At the an independent-particle absorption spectrum (r²SCAN, shifted to HSE06's gap) level, monoclinic lutetium tantalate (LuTaO4) (P2/c) shows a calculated absorption onset offset E_onset − Eg of 0.16 eV, a birefringence at 589 nm of 0.088 and a refractive index at a wavelength of 589 nm of 2.07.